DFT-PBE gives NaLiS (space group F-43m) a polycrystalline shear wave velocity of 2.600 km s⁻¹ and a Θ_D (elastic) of 320.3 K.